First-principles data

Crystal & Space group & Method & Result \\
\hline
orthorhombic ordered MoAs0.5P0.5 & #44 & r²SCAN & Mo 4d partial density of states at the Fermi level per eV per Mo atom 1.14; As 4s partial density of states at the Fermi level per eV per As atom 0.013; As 4p partial density of states at the Fermi level per eV per As atom 0.10; P 3p partial density of states at the Fermi level per eV per P atom 0.085 \\
monoclinic Ta3Al2Si4 & #5 & r²SCAN & Ta 5d partial density of states at the Fermi level per eV per Ta atom 0.31; Al 3p partial density of states at the Fermi level per eV per Al atom 0.069; Si 3p partial density of states at the Fermi level per eV per Si atom 0.059 \\
Ag2GaAl2 & P-3m1 & r²SCAN & Ag 4d partial density of states at the Fermi level per eV per Ag atom 0.060; Ga 4s partial density of states at the Fermi level per eV per Ga atom 0.13; Ga 4p partial density of states at the Fermi level per eV per Ga atom 0.32; Al 3p partial density of states at the Fermi level per eV per Al atom 0.23 \\
1T-molybdenum disulfide & - & r²SCAN+rVV10 & Mo 4d partial density of states at the Fermi level per eV per Mo atom 0.56; S 3p partial density of states at the Fermi level per eV per S atom 0.25 \\
monoclinic Ti8Sn2Bi & #12 & r²SCAN & Ti 3d partial density of states at the Fermi level per eV per Ti atom 0.83; Sn 5s partial density of states at the Fermi level per eV per Sn atom 0.008; Sn 5p partial density of states at the Fermi level per eV per Sn atom 0.14; Bi 6s partial density of states at the Fermi level per eV per Bi atom 0.009; Bi 6p partial density of states at the Fermi level per eV per Bi atom 0.055 \\
tetragonal LaBi2Cu2O4Te2 & #139 & r²SCAN+rVV10 & La 5d partial density of states at the Fermi level per eV per La atom 0.007; La 4f partial density of states at the Fermi level per eV per La atom 0.002; Bi 6s partial density of states at the Fermi level per eV per Bi atom 0.018; Bi 6p partial density of states at the Fermi level per eV per Bi atom 0.061; Cu 3d partial density of states at the Fermi level per eV per Cu atom 0.26; O 2p partial density of states at the Fermi level per eV per O atom 0.017 \\
tetragonal Pd9Cu2Sn & #123 & r²SCAN & Pd 4d partial density of states at the Fermi level per eV per Pd atom 0.97; Cu 3d partial density of states at the Fermi level per eV per Cu atom 0.17; Sn 5s partial density of states at the Fermi level per eV per Sn atom 0.14; Sn 5p partial density of states at the Fermi level per eV per Sn atom 0.19 \\
tetragonal MgZr2Ti & #123 & r²SCAN & Zr 4d partial density of states at the Fermi level per eV per Zr atom 1.04; Ti 3d partial density of states at the Fermi level per eV per Ti atom 0.57 \\
monoclinic Y2AlSn & #11 & r²SCAN & Y 4d partial density of states at the Fermi level per eV per Y atom 0.99; Al 3p partial density of states at the Fermi level per eV per Al atom 0.29; Sn 5s partial density of states at the Fermi level per eV per Sn atom 0.008; Sn 5p partial density of states at the Fermi level per eV per Sn atom 0.19 \\
tetragonal La2Ir3AlSi4 & #115 & r²SCAN & La 5d partial density of states at the Fermi level per eV per La atom 0.66; La 4f partial density of states at the Fermi level per eV per La atom 0.11; Ir 5d partial density of states at the Fermi level per eV per Ir atom 0.55; Al 3p partial density of states at the Fermi level per eV per Al atom 0.25; Si 3p partial density of states at the Fermi level per eV per Si atom 0.37 \\
tetragonal Ti2Ni2Ga & #127 & r²SCAN & Ti 3d partial density of states at the Fermi level per eV per Ti atom 0.69; Ni 3d partial density of states at the Fermi level per eV per Ni atom 0.30; Ga 4s partial density of states at the Fermi level per eV per Ga atom 0.016; Ga 4p partial density of states at the Fermi level per eV per Ga atom 0.24 \\
tetragonal LaPdAl3 & #119 & r²SCAN & La 5d partial density of states at the Fermi level per eV per La atom 0.78; La 4f partial density of states at the Fermi level per eV per La atom 0.066; Pd 4d partial density of states at the Fermi level per eV per Pd atom 0.22; Al 3p partial density of states at the Fermi level per eV per Al atom 0.31 \\
orthorhombic Mn3RhP2 & #26 & r²SCAN & Mn 3d partial density of states at the Fermi level per eV per Mn atom 0.51; Rh 4d partial density of states at the Fermi level per eV per Rh atom 0.52; P 3p partial density of states at the Fermi level per eV per P atom 0.21 \\
orthorhombic Y3Rh4Ge4 & #71 & r²SCAN & Y 4d partial density of states at the Fermi level per eV per Y atom 0.50; Rh 4d partial density of states at the Fermi level per eV per Rh atom 0.39; Ge 4s partial density of states at the Fermi level per eV per Ge atom 0.027; Ge 4p partial density of states at the Fermi level per eV per Ge atom 0.35 \\
Na4NiMn3S8 & R-3m & r²SCAN & Ni 3d partial density of states at the Fermi level per eV per Ni atom 0.10; Mn 3d partial density of states at the Fermi level per eV per Mn atom 0.45; S 3p partial density of states at the Fermi level per eV per S atom 0.31 \\
monoclinic La4RuRh & #14 & r²SCAN & La 5d partial density of states at the Fermi level per eV per La atom 0.73; La 4f partial density of states at the Fermi level per eV per La atom 0.067; Ru 4d partial density of states at the Fermi level per eV per Ru atom 0.16; Rh 4d partial density of states at the Fermi level per eV per Rh atom 0.11 \\
Ag2Au6Zn3 & C2/m & r²SCAN & Ag 4d partial density of states at the Fermi level per eV per Ag atom 0.043; Au 5d partial density of states at the Fermi level per eV per Au atom 0.059; Zn 3d partial density of states at the Fermi level per eV per Zn atom 0.005 \\
La2AgBi4 & P-4m2 & r²SCAN+rVV10 & La 5d partial density of states at the Fermi level per eV per La atom 0.33; La 4f partial density of states at the Fermi level per eV per La atom 0.12; Ag 4d partial density of states at the Fermi level per eV per Ag atom 0.082; Bi 6s partial density of states at the Fermi level per eV per Bi atom 0.023; Bi 6p partial density of states at the Fermi level per eV per Bi atom 0.55 \\
TaSn & P213 & r²SCAN & Ta 5d partial density of states at the Fermi level per eV per Ta atom 0.55; Sn 5s partial density of states at the Fermi level per eV per Sn atom 0.012; Sn 5p partial density of states at the Fermi level per eV per Sn atom 0.099 \\
cubic CaNiSi & #198 & r²SCAN & Ca 3d partial density of states at the Fermi level per eV per Ca atom 0.15; Ni 3d partial density of states at the Fermi level per eV per Ni atom 0.15; Si 3p partial density of states at the Fermi level per eV per Si atom 0.23 \\
tetragonal TaPd3Pt4 & #139 & r²SCAN & Ta 5d partial density of states at the Fermi level per eV per Ta atom 0.36; Pd 4d partial density of states at the Fermi level per eV per Pd atom 0.66; Pt 5d partial density of states at the Fermi level per eV per Pt atom 0.49 \\
Ba3In8Ga3 & C2/m & r²SCAN & Ba 5d partial density of states at the Fermi level per eV per Ba atom 0.45; In 5s partial density of states at the Fermi level per eV per In atom 0.079; In 5p partial density of states at the Fermi level per eV per In atom 0.33; Ga 4s partial density of states at the Fermi level per eV per Ga atom 0.081; Ga 4p partial density of states at the Fermi level per eV per Ga atom 0.30 \\
hexagonal ScZr6In & #187 & r²SCAN & Sc 3d partial density of states at the Fermi level per eV per Sc atom 0.36; Zr 4d partial density of states at the Fermi level per eV per Zr atom 0.48; In 5s partial density of states at the Fermi level per eV per In atom 0.016; In 5p partial density of states at the Fermi level per eV per In atom 0.17 \\
cubic Dy3Rh4Ge13 & #223 & r²SCAN & Dy 5d partial density of states at the Fermi level per eV per Dy atom 0.26; Rh 4d partial density of states at the Fermi level per eV per Rh atom 0.19; Ge 4s partial density of states at the Fermi level per eV per Ge atom 0.038; Ge 4p partial density of states at the Fermi level per eV per Ge atom 0.24 \\